crystal & symmetry & method & cell volume per atom [Å³ per atom] \\
\hline
hafnium germanide (Hf$_{3}$Ge$_{2}$) & P4/mbm & DFT-HSE06 & 18.6 \\